DFT results

crystal & symmetry & theory & remark & energy of mixing from Mg5Zr4 and Mg5Ta4 in the I4/mmm structure [meV/atom] \\
\hline
Mg5Zr3Ta & Imm2 & AM05 & doubtful: it includes the strain energy of another functional's geometry & 11.50 \\